Calculated properties

MACE-MPA-0 (machine-learned potential) run on Ta3NbRu2 (space group Amm2) finished: compression modulus = 263 GPa